With r2SCAN with spin-orbit coupling, we obtain for Ca3SbAs (#62) a r²SCAN band gap including spin–orbit coupling of 1.05 eV.
Calculations on TlCdGaS4 (#82) with r2SCAN with spin-orbit coupling yield a r²SCAN band gap including spin–orbit coupling of 1.60 eV.
Calculations on Rb3Cu3As2 (#166) with r2SCAN with spin-orbit coupling yield a r²SCAN band gap including spin–orbit coupling of 1.61 eV.
Calculations on tungstia (#185) with r2SCAN with spin-orbit coupling yield a r²SCAN band gap including spin–orbit coupling of 2.19 eV. In the lab, WO3 (P21/c) shows a band gap of 2.7 eV (indirect).